Computed values

Ba2TaO4 (I4/mmm) | r²SCAN+rVV10 | layer thickness between outermost nuclei 4.24 Å | layer strain when freed 0.9 % | layer spacing in the crystal 9.47 Å | shortest contact between layers 5.26 Å
ordered CdTe0.2S0.8 (I-4m2), S_i defect | r²SCAN+rVV10 with HSE06 band edges | unpaired electrons (charge +2) 0.00 | unpaired electrons (charge +1) 1 | unpaired electrons (charge 0) 0.00
TbCo2Si2 (I4/mmm), (101) surface, ending in half a plane of Tb over Co | r²SCAN | work function 3.4 eV
molybdenum arsenide MoAs2 (C2/m), (20-1) face, terminated by As over As and Mo | r²SCAN | outer atoms move out from slab middle (As) 0.03 Å